According to r2SCAN+rVV10 with HSE06 band edges, single-layer SnO supported on ZrSiTe (remark: this method failed a lab check: a barrier's change between two contacts, against spectra) has an electron barrier of 2.054 eV and a hole barrier of 1.935 eV.

According to r2SCAN+rVV10, WSi<sub>2</sub>(001) with a Ru(0001) overlayer has a spacing of 1.89 Å.

According to DFT (r2SCAN), 6H-SiC(0001) contacted by ScAg has an interface energy of 0.96 J/m².

According to a dielectric-dependent hybrid+SOC, AgTa0.5Nb0.5O3/PbTiO3 on PrScO3(001) (remark: this method failed a lab check: barrier for electrons) has an electron barrier from the first layer into the second of 0.109 eV.

At the r2SCAN with HSE06 band edges level, Si(111) contacted by C<sub>49</sub>-TiSi<sub>2</sub>, with segregated W (remark: this method failed its lab check) shows an electron barrier of 0.48 eV and a hole barrier of 0.64 eV.

According to HSE06+SOC, Si0.0625Ge0.875Sn0.0625/Si0.46875Ge0.53125 on Ge(001) has an electron barrier from the first layer into the second of -0.298 eV, a hole barrier from the first layer into the second of 0.335 eV, a calculated first layer's gap of 0.645 eV and a calculated second layer's gap of 0.681 eV.

According to r2SCAN+rVV10 with HSE06 band edges, R-3 MgPdF6(01-12) on P42/nmc ZrO2(001) has a valence offset (film less substrate) of -1.69 eV and a conduction offset (film less substrate) of -3.15 eV.

At the r2SCAN+rVV10 with HSE06 band edges level, rhombohedral NaErS<sub>2</sub>(10-14) on top of tetragonal HgCdTe<sub>2</sub>(100) [zincblende (110)] (remark: 4f levels left out) shows a valence offset (film less substrate) of -0.90 eV and a conduction offset (film less substrate) of 1.81 eV.

According to dielectric-dependent PBE0, amorphous AlO<sub>1.09</sub>N<sub>0.27</sub>/4H-SiC (remark: a learned potential made the glass) has a calculated insulator gap of 5.928 eV.

According to r2SCAN+rVV10, TiN(001) on V2C(111) (ζ-Fe2N structure) has a work of separation of 2.93 J/m², a work of adhesion (at most twice the metal's surface energy) of 2.93 J/m², a contact angle of 50 degrees and a spacing of 1.65 Å.

According to r2SCAN+rVV10 with HSE06 band edges, cubic In<sub>2</sub>O<sub>3</sub>(110) on top of tetragonal ZrO<sub>2</sub>(100) has a valence offset (film less substrate) of -0.08 eV and a conduction offset (film less substrate) of -3.17 eV.

According to r2SCAN+rVV10 with HSE06 band edges, Ir(111) on ScPO4(100) (zircon structure) has an electron barrier of 2.62 eV.

According to HSE06 with r2SCAN's spin-orbit shift, a SiH/WSi<sub>2</sub>N<sub>4</sub> heterobilayer has a calculated lower sheet's gap of 2.730 eV and a calculated upper sheet's gap of 2.907 eV.

At the r2SCAN with HSE06 band edges level, crystalline NbN on amorphous Al2O3 with 7 O/nm² between them (remark: a learned potential made the glass; doubtful) shows a hole barrier of 2.548 eV.

At the DFT (r2SCAN) level, crystalline Ta<sub>3</sub>Hf on top of amorphous Al<sub>2</sub>O<sub>3</sub>, interfacial oxygen 4.5 nm⁻² (remark: a learned potential made the glass) shows a work function of the parted electrode of 4.281 eV and a unrelaxed work of separation of 2.341 J/m².

According to r2SCAN+rVV10, I-42d CdSnP2(110) on P-4m2 InGaP2(112) [zincblende (110)], fit 3 has a work of separation of 1.70 J/m², a shortest distance across of 2.34 Å and an interface dipole of 0.00 eV.

At the r2SCAN+rVV10 level, a fcc Pb(110)/orthorhombic ZnSiN<sub>2</sub>(010) stack shows a shortest distance across of 2.35 Å and an interface dipole of -1.05 eV.

At the r2SCAN+rVV10 level, R-3m RbHoS2(10-14) on F-43m HfPdSn(110) shows a work of separation of 1.07 J/m², a shortest distance across of 2.45 Å and an interface dipole of -1.74 eV.

According to DFT (r2SCAN), AlGaN<sub>2</sub>(000-1) contacted by YGa has an interface energy of 0.74 J/m².

According to DFT (r2SCAN), TiN(001) contact to Si(001) with tellurium substituted for silicon at the interface (1.35 × 10¹⁴ atoms per square centimeter) (remark: a lone dopant may differ; an idealized interface; this method failed its lab check) has an energy relative to the main interface site (in place of Si, in the interior of Si) of 2.94 eV, an energy relative to the main interface site (in place of Si, in the seventh atomic layer of Si) of 2.81 eV, an energy relative to the main interface site (in place of Si, in the third atomic layer of Si) of 1.69 eV and an energy relative to the main interface site (in place of Si, in the first atomic layer of Si) of 0.00 eV.

According to r2SCAN+rVV10 with HSE06 band edges, trigonal La<sub>2</sub>O<sub>2</sub>Se(0001) on top of cubic BaZrO<sub>3</sub>(100) has a valence offset (film less substrate) of 1.62 eV and a conduction offset (film less substrate) of 0.20 eV.

At the r2SCAN with HSE06 band edges level, Rh on GaP(110) (remark: this method failed a lab check: a barrier's change between two contacts on one III–V crystal; this method failed a lab check: a barrier's change between two nitrides or other such compounds on Si or Ge) shows an electron barrier of 1.35 eV and a hole barrier of 0.88 eV.

According to r2SCAN+rVV10 with HSE06 band edges, β-Lu<sub>2</sub>Si<sub>2</sub>O<sub>7</sub>(110) contacted by δ-Ni<sub>2</sub>Si(100) (remark: this method failed a lab check: a barrier's change between two metals on one substrate) has an electron barrier of 2.35 eV and a hole barrier of 4.37 eV.

According to r2SCAN+rVV10 with HSE06 band edges, Fm-3m GeTe(110) on R-3m Ba2NF(10-14) has a valence offset (film less substrate) of 1.18 eV and a conduction offset (film less substrate) of -0.38 eV.

According to r2SCAN with hybrid band edges, amorphous Lu<sub>0.6</sub>B<sub>0.4</sub>O<sub>1.5</sub>/GaN (remark: a learned potential made the glass) has a hole barrier of 0.965 eV.

According to r2SCAN with HSE06 band edges, Ge(111) contacted by Pd<sub>2</sub>Ga (remark: this method failed its lab check) has an electron barrier of 0.67 eV and a hole barrier of -0.01 eV.

According to r2SCAN+rVV10, single-layer SnS<sub>2</sub> supported on TaC(100) (remark: the sheet didn't stay whole) has a unrelaxed work of separation of 1.529 J/m², a spacing of 2.595 Å, a work function of the contact of 3.701 eV and a change of vacuum level on adding the sheet of 1.271 eV.

According to r2SCAN+rVV10, a cubic ScN(100)/cubic Si(111) stack has a shortest distance across of 1.79 Å.

At the HSE06+SOC level, the SiGe (25% Ge)/SiGe (62.5% Ge) heterojunction, (001) orientation, at the in-plane lattice constant of Si<sub>0.75</sub>Ge<sub>0.25</sub> shows an electron barrier from the first layer into the second of 0.183 eV, a hole barrier from the first layer into the second of -0.389 eV, a calculated first layer's gap of 1.020 eV and a calculated second layer's gap of 0.814 eV.

According to r2SCAN+rVV10 with HSE06 band edges, a MoTe<sub>2</sub>/InSe heterobilayer has an electron barrier from the lower sheet into the upper of 0.290 eV.

According to r2SCAN+rVV10 with HSE06 band edges, hexagonal CdSe(11-20) contacted by cubic PtAl(110) (remark: this method failed a lab check: a barrier's change between two metals on one substrate) has an electron barrier of 0.43 eV and a hole barrier of 1.03 eV.

At the r2SCAN+rVV10 with dielectric-dependent hybrid r2SCAN band edges level, P-4m2 AlGaAs2(100) [zincblende (110)] on F-43m ZnSe(110) (remark: not checked against measurements) shows a valence offset (film less substrate) of 1.05 eV and a conduction offset (film less substrate) of 0.16 eV.